Computed values

1. am-InGaZnO4, O atom (bonded to 2 In and 2 Zn; 2.39 Å from the defect) at an O vacancy holding one H (charge +1; as H on metal; the missing O was bonded to 2 In and 1 Zn; nearest metals In at 2.1 Å, In at 2.1 Å, Zn at 2.3 Å, Ga at 2.9 Å and Zn at 3.1 Å): r2SCAN (remark: not checked against measurements; a learned potential made the glass; the structure isn't a minimum in HSE06; without the cell's charged background, about 0.2 eV higher per unit of positive charge; with the core hole its sign may differ) ΔE_B(O 1s, initial state) with respect to the pristine-film O average 0.37 eV, ΔE_B(O 1s, initial state) with respect to the same site in the defect-free cell 0.67 eV